Calculated properties

| formula | symmetry | case | functional | result |
|---|---|---|---|---|
| WB | I4$_{1}$/amd, tetragonal | with the lattice vectors of MnB | optPBE-vdW | average DOS within approximately ±0.2 eV of the Fermi level 0.233 states/eV per atom |
| Au$_{5}$W | P$\bar{6}$2m, hexagonal | (0001) biaxial strain, ε = -1.2% | DFT-PBEsol | average DOS within approximately ±0.2 eV of the Fermi level 0.609 states/eV per atom; total energy per atom referenced to zero strain 5.658 meV/atom; average in-plane stress (σ$_{xx}$ + σ$_{yy}$)/2 (tensile > 0) -4.370 GPa |
| Pt$_{2}$NbCd | P4/mmm, tetragonal | with the lattice vectors of MgNbPt$_{2}$ | SCAN+rVV10 | average DOS within approximately ±0.2 eV of the Fermi level 0.377 states/eV per atom |
| Tl$_{3}$Zn$_{3}$Ag$_{2}$ | R32, rhombohedral | - | OFR2 | average DOS within approximately ±0.2 eV of the Fermi level 0.354 states/eV per atom |
| Al$_{4}$PtCo$_{3}$ | Im$\bar{3}$m, cubic | - | DFT-PBEsol | average DOS within approximately ±0.2 eV of the Fermi level 0.466 states/eV per atom; spin polarization P close to the Fermi level 43.79 %; largest atomic spin magnetic moment 0.447 Bohr magnetons |
| ordered Ti$_{2}$NiSi$_{1.5}$Ge$_{0.5}$ | Amm2, orthorhombic | - | DFT-r2SCAN | average DOS within approximately ±0.2 eV of the Fermi level 0.546 states/eV per atom |
| Ni$_{2}$KSe$_{2}$ | I4/mmm, tetragonal | with the lattice vectors of KNi$_{2}$S$_{2}$ | vdW-DF3-opt1 | average DOS within approximately ±0.2 eV of the Fermi level 1.024 states/eV per atom |
| W2N3 | P63/mmc | +3.6% uniaxial strain along [0001] | DFT (LDA) | average DOS within approximately ±0.2 eV of the Fermi level 0.424 states/eV per atom |
| Ga$_{3}$ZnFe$_{4}$ | R$\bar{3}$m, rhombohedral | uniaxially strained by -2.4% along [1$\bar{1}$00] | DFT-PBEsol | average DOS within approximately ±0.2 eV of the Fermi level 1.187 states/eV per atom; spin polarization P close to the Fermi level -73.99 %; largest atomic spin magnetic moment 1.294 Bohr magnetons; uniaxial stress (tension positive) -5.136 GPa |
| Pt2Ni3Pb4 | P3m1 | -1.5% biaxial strain in the (0001) plane | r2SCAN+SOC | average DOS within approximately ±0.2 eV of the Fermi level 0.503 states/eV per atom; total energy per atom referenced to zero strain 5.715 meV/atom; average in-plane stress (σ$_{xx}$ + σ$_{yy}$)/2 (tensile > 0) -3.274 GPa |
| Ni$_{2}$PdPtSiGe$_{3}$ | Pm, monoclinic | uniaxially strained by -0.8% along [001] | DFT-r2SCAN | average DOS within approximately ±0.2 eV of the Fermi level 0.306 states/eV per atom; total energy per atom referenced to zero strain 0.408 meV/atom; uniaxial stress (tension positive) -1.200 GPa |
| AuNi2Sn2 | Pmma | - | DFT-r2SCAN | average DOS within approximately ±0.2 eV of the Fermi level 0.413 states/eV per atom |